r2SCAN molecular dynamics predicts that one impact of a neutral 15 eV Ar atom on initially bare W(110) after adding 14.2 F per nm² (normal incidence (polar angle 0°), impact parameter 0.1 Å to the highest atom (F), 0.08 Å to F 1.6 Å above the top and 1.37 Å to W at the top, slab temperature 0 K) (remark: one trajectory, not a mean) has a largest depth attained by Ar along the inward normal from the uppermost host atom (negative above it) of -2.60 angstrom, a closest-approach distance r_min of the projectile to any fluorine atom of 1.67 angstrom, a closest-approach distance r_min of the projectile to any tungsten atom of 3.02 angstrom, a maximum E_recoil over all W atoms of the slab of 3.60 eV and a maximum E_recoil over all F atoms of the slab of 4.63 eV. r2SCAN molecular dynamics gives one impact of a neutral 50 eV Ar atom on Si(100)-(2×1), with one H on each dimer atom (incident along the normal, on a line that passes 0.35 Å from H 1.4 Å above the top and 0.28 Å from Si at the top, slab at 0 K) (remark: one trajectory, not a mean) a largest depth attained by Ar along the inward normal from the uppermost host atom (negative above it) of 0.35 angstrom, a closest-approach distance r_min of the projectile to any hydrogen atom of 1.47 angstrom, a closest-approach distance r_min of the projectile to any silicon atom of 1.42 angstrom, a maximum E_recoil over all Si atoms of the slab of 31.84 eV and a maximum E_recoil over all H atoms of the slab of 6.08 eV.